First-principles data

gaseous CH3CHOH was studied in ωB97M-V//ωB97X-D3(BJ), where its ground-state spin multiplicity (2S+1) equals 2. Within ωB97M-V//ωB97X-D3(BJ), gaseous Mo(C4H6)(CO)⁺ (cation of: (butadiene)(carbonyl)molybdenum) (remark: a ground state's spin is unsure) is found to have a multiplicity of the electronic ground state of 2. Within ωB97M-V//ωB97X-D3(BJ), gaseous Fe(C4H6)⁻ (anion of: (butadiene)iron) (remark: a ground state's spin is unsure; spin-contaminated) is found to have a multiplicity of the electronic ground state of 4. gaseous NiPr⁺ (rearranged, cation of: isopropylnitrene) was studied in ωB97M-V//ωB97X-D3(BJ), where its multiplicity of the electronic ground state equals 2.